Crystal & Functional & Remark & Result \\
\hline
CH$_3$N(CH$_2$)CH$_3$ on Al-terminated D0₂₃-ZrAl$_3$(110) & RPBE//rev-vdW-DF2 & the same calculation in rev-vdW-DF2 missed its lab check & formation energy w.r.t. CH$_4$(g) + NH$_3$(g) + H$_2$(g) 2.91 eV \\
vapor-phase conversion of SiH$_3$N(CH$_3$)$_2$ and CF$_3$ into SiH$_3$N(CH$_2$)(CH$_3$) and CHF$_3$ by an abstraction mechanism & transition-state theory with Eckart tunneling on PBE0-D3(BJ)//ωB97X-D3(BJ) & - & log₁₀ of the second-order rate constant (cm³ molecule⁻¹ s⁻¹) in the infinite-pressure limit at 100 °C -14.5; log₁₀ of the second-order rate constant (cm³ molecule⁻¹ s⁻¹) in the infinite-pressure limit at 200 °C -14.3; log₁₀ of the second-order rate constant (cm³ molecule⁻¹ s⁻¹) in the infinite-pressure limit at 300 °C -14.2; log₁₀ of the second-order rate constant (cm³ molecule⁻¹ s⁻¹) in the infinite-pressure limit at 400 °C -14.1 \\